Simulation summary

Calculations on W<sub>3</sub>MoS<sub>8</sub> [P-6m2] (+0.5% uniaxial strain along [1-100]) with PBE+D3(BJ) (remark: without LO-TO splitting) yield a highest optical phonon frequency at Γ of 466 cm-1.